First-principles data

Al₇P₅Sb₂ in R3m, rhombohedral by DFT-PBEsol -> ΔEf -0.38 eV/atom
Hf₂N₂Te in P6₃/mmc, hexagonal by r2SCAN+rVV10 (remark: doubtful: it includes the strain energy of another functional's geometry) -> ΔEf -1.76 eV/atom